compound  symmetry  functional  ρ [g/cm^3]  energy relative to competing phases [meV/atom]  cohesive energy of the solid [eV/atom]
Mg4TeSe3  Pmn21  r2SCAN+rVV10  3.46  22  3.57